First-principles data

HfTa2Mo3C6 [Pm, no. 6] | PET-OMat-S (machine-learned potential) | compression modulus: 293 GPa
CeY [R-3m, no. 166] | PET-OMat-S (machine-learned potential) | compression modulus: 33 GPa
HfMo3N4 [P2/m] | SevenNet-0 (machine-learned potential) | compression modulus: 329 GPa
HgSnSiO [R3m, no. 160] | SevenNet-l3i5 (machine-learned potential) | compression modulus: 51 GPa
rock-salt titanium nitride [Fm-3m, no. 225] | DFT (PBE) | compression modulus: 276 GPa; vs measured: bulk modulus 270 GPa (polycrystal, 298 K)
B4P2AsSb [Cm, no. 8] | GFN1-xTB (tight binding) | compression modulus: 149 GPa
CdHgZn2S4 [Cm, no. 8] | AM05 | compression modulus: 64 GPa
Zr2SSe3 [P-3m1] | PBE+D3(BJ) | compression modulus: 41 GPa